{"formula": "alpha-gallia(0001) surface", "case": "6.7 Å thick layer", "xc": "DFT-r2SCAN", "calculated band gap Eg [eV]": 3.69, "measured": "bulk Ga2O3 (α, corundum, R-3c): band gap = 5.1 eV"}